Calculated properties

Crystal; Symmetry; Method; Remark; Energy of mixing from Cs4IrO4 and Cs4IrS4 in the C2/m structure [meV/atom]
Cs4IrSO3; Cm; HSE06; doubtful: it includes the strain energy of another functional's geometry; 17.15